First-principles data

Compound  Symmetry  Method  Remark  Energy of mixing from ZrC and TiC in the Fm-3m structure [meV/atom]
ordered Zr₀.₇₅Ti₀.₂₅C  Pm3̄m, no. 221  WC  doubtful: it includes the strain energy of another functional's geometry  69.17